Computed values

r²SCAN+rVV10 predicts that single-layer BiOI contacted by Rh (100) has a unrelaxed work of separation of 1.03 J/m², a spacing of 2.38 Å, a work function of the contact of 5.21 eV and a change of vacuum level on adding the sheet of -0.828 eV.